| Formula | Case | Theory | Remark | Activation barrier (from the adsorbed state) [eV] | Transition-state energy (relative to the separated reactants) [eV] |
|---|---|---|---|---|---|
| methylated amorphous SiO2 (a model of SiOCH), with 2.8 Si-CH3 and 1.4 OH per nm² | reaction OH* + Hacac → acac* + H2O (Hacac = acetylacetone (enol)), 1.45 nm² cell | ωB97M-V//r²SCAN+rVV10 | r2SCAN+rVV10 missed its lab check on barriers; a higher saddle may lie on the way; a lower path may exist; one patch of a glass that a learned potential made; the slab may have a lower form | 1.27 | 0.39 |